Calculations on the HF<sub>2</sub>⁻-induced splitting of the Si–N bond of the water-solvated silicon nitride cluster SiF<sub>3</sub>-N(SiH<sub>3</sub>)<sub>2</sub> (4 additional explicit water molecules, 1 M etchant, associative mechanism) with r2SCAN-D4/SMD//B3LYP-D4 (remark: this method missed its lab check) yield a Gibbs free energy of the third intermediate (adduct) relative to the separated reactants at 25 °C of -63.3 kJ mol⁻¹, a Gibbs free energy of the fourth transition state (Si-N bond cleavage) relative to the separated reactants at 25 °C of -59.0 kJ mol⁻¹ and a Gibbs free energy change from the separated reactants to the product complex at 25 °C of -81.9 kJ mol⁻¹.